{"formula": "α-cristobalite SiO2(101) with 4.9 Q³ silanols/nm²", "case": "C atom (in C5H15N2Si; bonded to 3 H and N; one of 4 alike) of the adsorbed product of the step O-H* + SiMe2(NMe2)2 → O-SiMe(NMe2)2* + CH4, coverage 0.61 per nm²", "xc": "r2SCAN ΔSCF on r2SCAN+rVV10 geometries", "remark": "not checked against measurements; the product may have lower forms", "ΔEb(C 1s) vs. C bound to 3 H and one N in gaseous (CH3)2Si[N(CH3)2]2 [eV]": 0.10, "initial-state contribution to the C 1s core-level shift relative to C bonded to 3 H and N in gas-phase SiMe2(NMe2)2 [eV]": 0.74, "ΔE_final(C 1s) (screening part of the BE shift, vs C bonded to 3 H and N in gas-phase SiMe2(NMe2)2) [eV]": -0.64}